DFT results

- saddle point for the gas-phase IrCl(CO)₃ + SiH(CH₃)₃ → IrH(CO)₃ + SiCl(CH₃)₃ ligand-exchange reaction, singlet path, step 2 of 2: ωB97X-D3(BJ) Ir–Cl distance (bond broken in the reaction) 2.44 Å, Mayer bond order of the reaction's scissile Ir–Cl bond 0.41, Si–H distance (bond broken in the reaction) 3.03 Å, Mayer bond order of the reaction's scissile Si–H bond 0.00, d(Ir–H) for the bond formed by the reaction 1.62 Å, Ir–H Mayer BO (bond made in the reaction) 0.80
- gas-phase ligand exchange Ir(hfac)(CO)2 + SiH2Cl2 → IrCl(CO)2 + SiH2ClOC(CF3)(CHC(CF3)(O)), hfac: hexafluoroacetylacetonate: ωB97X-D3(BJ) new Ir–Cl bond length in the first product 2.23 Å, Mayer bond order (MBO) of the newly formed Ir–Cl bond in the first product 0.98, q_Hirshfeld(Ir) in product 1 0.11 e, Si–O internuclear separation for the new bond in the second-listed product 1.68 Å, MBO(Si–O) for the new bond in the second product 1.07, q(Si) (Hirshfeld, second product) 0.40 e